Formula; System; Theory; Remark; Result
Al2O3 layer on the (001) surface of silicon; "added P atom (bonded to 3 Si at 2.27 to 2.31 Å; 0.7 Å into the Si from the interface) at a Si dangling bond (backed by three Si) with P in place of the Si (charge 0; 0.7 Å into the Si from the interface) in a stack"; PBEsol ΔSCF on HSE06 geometries; "atoms' shifts narrowly missed their lab check; one small model of the interface"; Si-VBM-referenced P 2p3/2 binding energy E_b with single-line calibration to experiment 128.85 eV
amorphous SiO2 with 4.1 OH per nm²; "P atom (in ClOP; bonded to O and Cl, and to 2 O of the surface) of the adsorbed product of the step O-H* + O-POCl2* → (O)2POCl* + HCl (earlier: POCl3 binds at O-H and loses Cl as HCl), coverage 0.69 per nm²"; r²SCAN ΔSCF on r²SCAN+rVV10 geometries; "its lab check passed, but had no case like this; one small patch, and a learned potential made the glass; the surface is metastable, as it has a lower form; the product may have lower forms"; P 2p3/2 BE (vs. E_vac of the adsorbate-free surface, one-point calibration to experiment) 140.74 eV